r2SCAN+D3(BJ) run on GeBiSe [C2/m, #12] finished: average distance from Bi to its 3 nearest neighbors = 2.849 Å
PET-MAD-S 1.6 (machine-learned potential) run on HfZrTiRuN4 [Pm, #6], (2+2) SL finished: volume per atom = 11 Å³/atom